Calculated properties

1. NiPtPb2 (space group P-3m1): r²SCAN enthalpy of formation -0.14 eV atom⁻¹
2. SrCo2Al9 (space group Cmc2_1): r²SCAN enthalpy of formation -0.20 eV atom⁻¹